Calculated properties

Within r2SCAN+rVV10, a full inhibitor layer of 3-hexyne (bound by hexyne + H* → C6H11*) on non-crystalline SiO2 with 4.1 surface OH groups per square nanometer (1.45 nm² cell, 3.4 molecules per nm²) (remark: one patch of a glass that a learned potential made; the slab has a lower form; this layer may not form) is found to have a van der Waals surface coverage of 0.94, a diameter of the largest gap in the layer of 1.2 Å and an average height of each molecule's highest atom above the surface of 4.4 Å.
Within r2SCAN+rVV10, an inhibitor layer of butanethiol (bound by BuSH + OH* → C4H9S* + H2O) on amorphous HfO2 with 6.7 OH per nm² (1.19 nm² cell, 0.8 molecules per nm²) (remark: one patch of a glass that a learned potential made) is found to have a van der Waals surface coverage of 0.28, a diameter of the largest gap in the layer of 7.2 Å and an average height of each molecule's highest atom above the surface of 2.8 Å.
An inhibitor layer of (dimethylamino)trimethylsilane (bound by SiMe3(NMe2) → SiC5H14N* + H*) on clean (111) face of CoSi2 exposing a Si-Co-Si triple layer (1.10 nm² cell, 0.9 molecules per nm²) was studied in r2SCAN+rVV10, where its van der Waals surface coverage equals 0.37, its diameter of the largest gap in the layer equals 5.4 Å and its average height of each molecule's highest atom above the surface equals 6.4 Å.
An inhibitor layer of N,N-dimethylaniline (bound by PhNMe2 → C8H10N* + ½ H2) on clean copper (111) surface (1.48 nm² cell, 0.7 molecules per nm²) was studied in r2SCAN+rVV10 (remark: this layer may not form), where its van der Waals surface coverage equals 0.34, its diameter of the largest gap in the layer equals 7.0 Å and its average height of each molecule's highest atom above the surface equals 4.0 Å.
An inhibitor layer of dichlorodimethylsilane (bound by SiMe2Cl2 + H* → SiC2H6Cl* + HCl) on amorphous Si3N4, surface groups: 4.3 NH2/nm² + 4.3 NH/nm² (1.16 nm² cell, 0.9 molecules per nm²) was studied in r2SCAN+rVV10 (remark: one patch of a glass that a learned potential made; the slab has a lower form), where its van der Waals surface coverage equals 0.28, its diameter of the largest gap in the layer equals 8.1 Å and its average height of each molecule's highest atom above the surface equals 3.4 Å.
Within r2SCAN+rVV10, an inhibitor layer of benzenethiol (bound by PhSH → C6H5* + S* + ½ H2) on clean molybdenum (110) surface (1.54 nm² cell, 0.7 molecules per nm²) (remark: the first product reacted further; this form may be reached only by further steps) is found to have a van der Waals surface coverage of 0.29, a diameter of the largest gap in the layer of 7.3 Å and an average height of each molecule's highest atom above the surface of 2.9 Å.
An inhibitor layer of butylphosphonic acid (bound by BuPO3H2 + OH* → PC4H10O3* + H2O) on amorphous Al2O3 with 7.2 OH per nm² (1.11 nm² cell, 0.9 molecules per nm²) was studied in r2SCAN+rVV10 (remark: one patch of a glass that a learned potential made; the slab has a lower form), where its van der Waals surface coverage equals 0.36, its diameter of the largest gap in the layer equals 6.1 Å and its average height of each molecule's highest atom above the surface equals 3.7 Å.
Within r2SCAN+rVV10, an inhibitor layer of benzaldehyde (bound by benzaldehyde → C7H5O* + ½ H2) on clean ruthenium (0001) surface (1.57 nm² cell, 0.6 molecules per nm²) is found to have a van der Waals surface coverage of 0.26, a diameter of the largest gap in the layer of 8.0 Å and an average height of each molecule's highest atom above the surface of 2.6 Å.
An inhibitor layer of pyridine (bound by pyridine + H* → C5H6N*) on non-crystalline TiO2 with 4.1 surface OH groups per square nanometer (1.46 nm² cell, 0.7 molecules per nm²) was studied in r2SCAN+rVV10 (remark: one patch of a glass that a learned potential made), where its van der Waals surface coverage equals 0.23, its diameter of the largest gap in the layer equals 7.7 Å and its average height of each molecule's highest atom above the surface equals 0.2 Å.
Within r2SCAN+rVV10, an inhibitor layer of 3-hexyne (bound by hexyne → C6H9* + ½ H2) on clean platinum (111) surface (1.67 nm² cell, 0.6 molecules per nm²) is found to have a van der Waals surface coverage of 0.21, a diameter of the largest gap in the layer of 9.1 Å and an average height of each molecule's highest atom above the surface of 4.6 Å.
An inhibitor layer of pyridine (bound by pyridine → C5H4N* + H*) on model native oxide of Mo: a-MoO3, 4.1 OH nm⁻² (1.46 nm² cell, 0.7 molecules per nm²) was studied in r2SCAN+rVV10 (remark: its electronic state is in doubt; one patch of a glass that a learned potential made; sensitive to the site; some protons have moved; this layer may not form), where its van der Waals surface coverage equals 0.16, its diameter of the largest gap in the layer equals 9.6 Å and its average height of each molecule's highest atom above the surface equals 2.5 Å.
Within r2SCAN+rVV10, an inhibitor layer of ethanol (bound by EtOH + OH* → C2H5O* + H2O) on amorphous WO3 with 4.1 OH per nm² (a model of tungsten's native oxide) (1.46 nm² cell, 0.7 molecules per nm²) (remark: one patch of a glass that a learned potential made; this layer may not form) is found to have a van der Waals surface coverage of 0.13, a diameter of the largest gap in the layer of 9.9 Å and an average height of each molecule's highest atom above the surface of 1.3 Å.
Within r2SCAN+rVV10, an inhibitor layer of 3-hexyne (bound by hexyne → C6H9* + ½ H2) on clean tungsten (110) surface (1.48 nm² cell, 0.7 molecules per nm²) is found to have a van der Waals surface coverage of 0.23, a diameter of the largest gap in the layer of 8.4 Å and an average height of each molecule's highest atom above the surface of 4.7 Å.
A full inhibitor layer of bis(dimethylamino)dimethylsilane (bound by SiMe2(NMe2)2 → SiC6H17N2* + ½ H2) on clean cobalt (0001) surface (1.47 nm² cell, 0.7 molecules per nm²) was studied in r2SCAN+rVV10 (remark: another form might fill its gaps), where its van der Waals surface coverage equals 0.36, its diameter of the largest gap in the layer equals 6.7 Å and its average height of each molecule's highest atom above the surface equals 5.2 Å.
An inhibitor layer of bis(dimethylamino)dimethylsilane (bound by SiMe2(NMe2)2 → SiC4H12N* + C2H6N*) on bare C54-TiSi2(001) (1.57 nm² cell, 0.6 molecules per nm²) was studied in r2SCAN+rVV10 (remark: the slab has a lower form), where its van der Waals surface coverage equals 0.41, its diameter of the largest gap in the layer equals 7.0 Å and its average height of each molecule's highest atom above the surface equals 4.3 Å.
An inhibitor layer of bis(dimethylamino)dimethylsilane (bound by SiMe2(NMe2)2 + H* → SiC4H12N* + C2H7N) on hydroxylated monoclinic ZrO2(-111), with 4.5 bridging OH per nm² (1.33 nm² cell, 0.8 molecules per nm²) was studied in r2SCAN+rVV10, where its van der Waals surface coverage equals 0.32, its diameter of the largest gap in the layer equals 6.6 Å and its average height of each molecule's highest atom above the surface equals 3.6 Å.